DFT results

Calculations on S substituting for F in rock-salt RbF in Fm-3m (1 in 16) with PBEsol yield a net spin moment of the cell of 1 μB and a largest spin moment on one atom of 0.723 μB. Calculations on cubic Li3 Mg5 in Im-3m with MEAM (force field) yield a volume of 21 Å³/atom. With MACE-MPA-0 (machine-learned potential), we obtain for tetragonal O8 Si1 Ti1 Zr2 in I-4m2 a bulk modulus of 194 GPa. Calculations on the trigonal Al1 As3 Ga2 (11-20) surface in P3m1 (6.0 Å film) with PBE+D3 (remark: doubtful: it includes the strain energy of another functional's geometry) yield a surface energy of 0.8 J/m2. With PBEsol, we obtain for monoclinic Al1 In1 S1 Te1 in C2 a volume of 27 Å³/atom. Calculations on cubic Laves phase HfW2 with PBE yield a density of states within about 0.4 eV of the Fermi level of 0.455 states/eV per atom. With PET-OMat-S (machine-learned potential), we obtain for monoclinic C2 Nb1 Ta1 in C2/m a lowest optical phonon at the zone centre (negative if imaginary) of 81.77 cm⁻¹. Calculations on a neutral vacancy on the oxygen sublattice in monoclinic N2 O1 Si1 Ti1 in Cc (30-atom cell, from the pure elements) with PBE yield a formation energy of 5.5 eV. Calculations on tetragonal Fe2 Mn1 Ni1 in P4/mmm with LDA (remark: doubtful; without LO-TO splitting) yield a highest zone-center phonon of 271 cm-1. Calculations on hexagonal Al5 B1 N6 in P-62m with rev-vdW-DF2 yield a volume of 12 Å³/atom. Calculations on the (010) surface of BaPI in Cc (10.2 Å film) with PET-OMAD-S (machine-learned potential) (remark: doubtful: the cells may differ in a second way, such as a distortion that only some of them made, so their differences needn't come from the stated change) yield a surface energy of -0.4 J/m2. Calculations on the orthorhombic Cd1 Mg2 Te5 Zn2 (010) surface in Imm2 (4.4 Å film) with LDA (remark: doubtful: it includes the strain energy of another functional's geometry) yield a surface energy of 0.4 J/m2. Calculations on the A-type La2O3 (0001) surface (6.0 Å film) with PBE yield an electron affinity of 1.3 eV. Measurements on La2O3 (P-3m1) find an electron affinity of 1.9 eV. Calculations on the orthorhombic Mo2 Nb1 Ta1 W2 (010) surface in Amm2 (9.0 Å film) with PBEsol yield a work function of 4.7 eV. Calculations on the orthorhombic Ir1 O4 Ti1 (100) surface in Cmmm (12.7 Å film) with rev-vdW-DF2 yield a density of states within about 0.2 eV of the Fermi level of 0.459 states/eV per atom. Calculations on a neutral vacancy on the oxygen sublattice (next to 2 Ti and 1 V) in orthorhombic Hf1 O8 Ti2 V1 in Cmmm (24-atom cell, from the pure elements) with LDA yield a formation energy of 4.8 eV. With PBEsol, we obtain for the rhombohedral Ag1 O3 Ta1 (11-20) surface in R-3c (11.0 Å film) an electron affinity of 3.8 eV. With PBE, we obtain for a neutral Si interstitial in PtPdSi2 in Pmn21 (32-atom cell) a density of states within about 0.4 eV of the Fermi level of 0.315 states/eV per atom. Calculations on the (010) surface of K4NaCl5 in Immm (6.2 Å film) with PBEsol yield an electron affinity of 1.3 eV. With vdW-DF-cx, we obtain for trigonal Br1 Cl2 K3 in P-3m1 a computed widest gap near the Fermi level of 4.669 eV and a computed gap between filled and empty levels of 4.669 eV. Calculations on trigonal C1 Hf2 N2 Ti1 in P-3m1 with revTPSS yield a density of states within about 0.4 eV of the Fermi level of 0.327 states/eV per atom. With HSEsol, we obtain for nickel incorporated on the cobalt sublattice in skutterudite CoSb3 (25% Ni) (remark: doubtful) a net spin moment of the cell of 0.000 μB and a largest spin moment on one atom of 0.021 μB. Calculations on As substituting for Ge in PtGe2 in Pnnm (1 in 16) with PBEsol yield a lattice constant a of 5.726 Å, a lattice constant b of 6.222 Å, a lattice constant c of 2.942 Å, a mean distance from the doped site to its 4 nearest neighbours of 2.517 Å and a change in volume per atom of 0.156 %. Calculations on the zinc-blende GaN (110) surface (8.0 Å film) with HSE06@PBE yield a computed smallest direct gap of 2.641 eV. Experiment gives bulk GaN (zincblende, F-43m) a band gap of 3.3 eV (0 K).